formula; symmetry; case; theory; remark; result
WSi2; I4/mmm; Hf migration by the vacancy mechanism, on W's site, paired with a vacancy of W, rich limits set by the pure elements or spontaneous vacancies, ignoring other compounds; PBEsol on r2SCAN geometries; "the same calculation in r2SCAN missed its lab check; may not be converged with the cell's size; an upper bound; diffusion in real samples may be far faster"; "W-rich activation energy for diffusion via equilibrium vacancies 9.86 eV; Si-rich activation energy for diffusion via equilibrium vacancies 8.52 eV"
the gas-phase ligand exchange RuF5 + SiH3N(CH3)2 → Ru(N(CH3)2)F4 + SiH3F; -; -; ωB97X-D3(BJ); -; "Ru–F bond distance (reacting bond, first reactant) 1.83 Å; Ru–F Mayer bond order in the first reactant (reacting bond) 0.89; net charge on the Ru atom in reactant 1 by Hirshfeld partitioning 1.02 e; R_Si–N (reacting bond in reactant 2) 1.72 Å; Mayer's bond order for the reacting silicon-nitrogen bond in the second-listed reactant 1.11; Hirshfeld (stockholder) charge of silicon in the second reactant 0.34 e"
alpha-Al2O3; R-3c; interstitial Ir, charge -2, spin 1/2, about C1 symmetry, nucleus: O with 3 Al at 1.81 to 1.92 Å and 1 Ir at 2.31 Å, part of the defect, 2.31 Å from the atom with the most spin; r2SCAN on HSE06 geometries; a lower, rearranged state exists; "nuclear quadrupole coupling constant of ¹⁷O -3.72 MHz; spin-up minus spin-down electron count in the atom's Voronoi cell 0.165 electrons"
hafnium monocarbide; Fm-3m, #225; cadmium in an interstitial position; r²SCAN; "not checked against measurements; it pushes an atom of C off its site"; Cd defect formation energy (reference: elemental bulk Cd) 9.49 eV
In2O3 with an amorphous structure; -; reaction In-O + H2 → In-H + H-O of one molecule with one In-O bond, at one 2.23 Å bond picked as typical, with the attacked In bonded to 6 O, and the leaving O to 4 In at angles of 101°, 103° and 114° to the bond; rev-vdW-DF2 on r2SCAN+rVV10 geometries; "the same calculation in r2SCAN+rVV10 missed its lab check on reaction energies; a learned potential made the glass; other bonds change too; the search is unsure in glasses with a metal; reducing the cations instead may be far more favourable"; Δ_rE relative to the infinitely separated molecule and glass, negative if exoergic 1.13 eV
(101)-oriented α-cristobalite SiO2 with surface concentrations of 2.4 × 10¹⁴ OSi(CH3)3/cm² and 2.4 × 10¹⁴ OH/cm²; -; "C atom (in a molecule with no bond to the surface; bonded to H and 2 C; one of 5 alike) of intact adsorbed SiPh(OMe)3, coverage 0.61 per nm²"; r2SCAN ΔSCF on r2SCAN+rVV10 geometries; "its lab check passed, but had no case like this; one of several forms of this termination"; C 1s core-level binding energy (CLBE, from the surface's pre-adsorption vacuum level, aligned to one measured peak) 289.98 eV
niobium mononitride; Fm-3m, #225; in biaxial tension in (111), equal strains in the plane, free along its normal; r²SCAN; "not checked against measurements; in r2SCAN the structure is unstable, or nearly so, even before it's strained; earlier instabilities weren't tested"; "ideal biaxial strength (first maximum of the true stress) 35.1 GPa; nominal equibiaxial strain at the stress maximum 12.9 %; ideal-strength-to-biaxial-modulus ratio 0.113"
gas-phase abstraction Ru(CH2CHCHCH2)(PhEt) + Br → Ru(cyclo[C(CHCH3)CHCHCHCHCH])(CH2CHCHCH2) + HBr; -; PhEt: ethylbenzene; transition-state theory with Eckart tunneling on ωB97M-V//ωB97X-D3(BJ); "not checked against measurements; the pair may be trapped as a complex"; "log10 of the fraction of collisions leading to reaction at 100 °C (high-pressure limit) -2.8; log10 of the fraction of collisions leading to reaction at 200 °C (high-pressure limit) -2.8; log10 of the fraction of collisions leading to reaction at 300 °C (high-pressure limit) -2.8; log10 of the fraction of collisions leading to reaction at 400 °C (high-pressure limit) -2.7"
HMe-amd adsorbed on Ni/Si-terminated NiSi(010) (axes b < a < c); -; HMe-amd: N,N'-dimethylacetamidine; rev-vdW-DF2; this method missed its lab check; "adsorbate binding energy (negative = attractive) -2.33 eV; formation energy referenced to gas-phase CH4, NH3 and H2 2.22 eV"
single F-for-O substitution in an amorphous oxide with cation composition In:Ga:Zn = 5:1:6; -; -; HISS; "a learned potential made the glass; not checked against measurements; a lower hop is often missed; one hop doesn't show how mobile it is"; standard deviation over sites of the lowest single-hop barrier for F migration, charge +1 0.63 eV
gaseous Al(iBu)3; -; name: triisobutylaluminium (TIBA); binary-encounter-Bethe (BEB) theory on G0W0 levels//ωB97X-D3(BJ); not checked against measurements; "rate coefficient for ionization by electron impact (Maxwell–Boltzmann distribution, k_BT_e = 2 eV) 9.1e-16 m³/s; rate coefficient for ionization by electron impact (Maxwell–Boltzmann distribution, k_BT_e = 3 eV) 7.8e-15 m³/s; rate coefficient for ionization by electron impact (Maxwell–Boltzmann distribution, k_BT_e = 5 eV) 5.3e-14 m³/s; rate coefficient for ionization by electron impact (Maxwell–Boltzmann distribution, k_BT_e = 10 eV) 2.8e-13 m³/s"
amorphous gallium-zinc oxide (1:1 Ga:Zn); -; "O atom (bonded to 2 Ga and 2 Zn; to 2 Ga and 1 Zn without the defect; 3.00 Å from the defect) at an O vacancy (charge +2; the missing O was bonded to 2 Ga and 1 Zn; nearest metals Ga at 2.0 Å, Ga at 2.1 Å, Zn at 2.1 Å, Ga at 2.2 Å and Ga at 3.2 Å)"; LAK on r2SCAN geometries; "such values missed their lab check; a learned potential made the glass; includes a lasting rearrangement of the glass"; C_Q(¹⁷O) 3.30 MHz
Ir(EtCp)(CO)2 + OH → Ir(cyclo[C(CHCH3)CHCHCHCH])(CO)2 + H2O in the gas phase; -; -; PBE0-D3(BJ)//ωB97X-D3(BJ); the same calculation in ωB97M-V missed its lab check on activation energies; activation enthalpy at 298 K relative to the separated reactants on the doublet surface -30.9 kJ/mol
pentatitanium trisilicide; P6_3/mcm, #193; cadmium-on-silicon substitution; r²SCAN; -; "local magnetic moment on Cd 0 Bohr magnetons; Ω_rel 8.7 Å^3; d_min(Cd-Ti) 2.66 Å; d_min(Cd-Si) 2.98 Å"
amorphous HfO2 with 6.7 OH/nm²; -; "band of the Hf-O stretch of O bonded to two Hf (mixed with the Hf-O stretch of OH bonded to two Hf; one mode per cell) at the reacting site before the step O-H* + O-HfCl3* → (O)2HfCl2* + HCl (earlier: HfCl4 binds at O-H and loses Cl as HCl), 1.2 nm² cell"; rev-vdW-DF2; "not checked against measurements; one small patch, and a learned potential made the glass; less sure, as it couples to atoms that were held"; infrared intensity I_⊥ (per cell, field perpendicular to the surface plane) 5.6 km/mol
hydroxylated m-ZrO2(-111) slab with 4.5 bridge-bonded OH per nm² of surface; -; "C atom (bonded to H and 2 C; one of 4 alike) of intact adsorbed MgCp2, coverage 0.75 per nm²"; r2SCAN ΔSCF on r2SCAN+rVV10 geometries; "not checked against measurements; partly dissociated, with a bond stretched by over 18%; a bond of the surface opens"; "C 1s XPS chemical shift vs. C bonded to H, 2 C and Mg in gaseous Cp2Mg -2.11 eV; initial-state contribution to the C 1s core-level shift relative to C bonded to H, 2 C and Mg in gaseous MgCp2 -0.77 eV; ΔBE_final(C 1s) vs. C bonded to H, 2 C and Mg in gas-phase Mg(C5H5)2 -1.34 eV"